* orthorhombic MgSrK2Sb2 [Pmc2_1]: AMSET without the carriers' screening of phonons (r2SCAN's bands fitted to HSE06's, with spin-orbit coupling) μe (AMSET, 600 K) 55 cm²/(V s), n-type PF_max at 600 K calculated with AMSET 2.9 μW/(cm K²), n-type Seebeck coefficient S (10¹⁹ cm⁻³, 600 K, AMSET) -192 μV/K, peak dimensionless figure of merit for electron carriers at 600 K with an assumed phonon thermal conductivity κph 0.15, μe (AMSET, 600 K, second-best axis) 49 cm²/(V s), intrinsic electron–polar-phonon scattering rate at 600 K 136.4 per ps
* tetragonal In3MgSr [I-4m2]: r²SCAN product λ⟨ω²⟩ of EPC constant and mean square phonon frequency in r2SCAN, with any SOC correction 46 meV², logarithmic average phonon frequency ω_log in r2SCAN, including any spin-orbit correction 8.9 meV
* Pd5Ga3 [Pbam]: r²SCAN bulk modulus 162 GPa
* orthorhombic SrCsBr3 [Pnma]: r²SCAN heat of formation -2.3 eV per atom
* ZnTeO4 [P2/c], element: Te: PBEsol, harmonic lowest non-acoustic phonon frequency at Γ using the PBEsol functional (negative values denote imaginary modes) 109 1/cm, ω_max(Γ) (PBEsol, no NAC) 751 1/cm, min ωph(q) over cell-doubling q (PBEsol, < 0 if imaginary) 76 1/cm, largest imaginary phonon frequency from PBEsol (shown as negative, 0 if none) 0 1/cm, upper edge of the PBEsol phonon spectrum 778 1/cm, PBEsol mean phonon frequency ⟨ω⟩ 364 1/cm
* rhombohedral ScSb3S6 [R-3]: r2SCAN+rVV10 heat of formation -0.7 eV per atom
* trigonal In4Bi2S9 [P-3c1]: HSE magnetization M 0.0 μ_B/atom
* monoclinic BaBePO4F [Cc]: MPB, on r2SCAN with the gap of HSE06 min. pitch of two adjacent waveguides operating at 1310 nm 4213 nm
* cubic MoW3 (211) [Fm-3m]: r²SCAN vacuum work function 4.2 eV
* Ag7Al3 [Amm2], (102) surface: r²SCAN surface energy per unit area 1.0 J/m^2
* Al2CS [R-3m]: time-dependent r2SCAN main peak position of the TDDFT energy-loss function 19.0 eV
* hexagonal PtSrSi (10-12) [P-6m2]: r²SCAN surface energy per unit area 1.0 J/m^2
* monoclinic RuLi3O4 [P2/c]: r²SCAN shear modulus μ 65 GPa, E-modulus 160 GPa
* orthorhombic Sn3Ti7H2 [Cmmm]: GGA-PBEsol mean atomic volume 15 Å³ per atom
* tetragonal Ga5AgTe8 [P-42m], temperature: 600, bands: hse06, carriers: electrons, doping: 19: perturbation theory (r2SCAN) optical dielectric constant (AMSET input) 10.0
* spinel Al2CdO4: r²SCAN crystal density 5.21 g cm⁻³, energy relative to competing phases 28 meV/atom, cohesive energy (E_coh) 5.50 eV per atom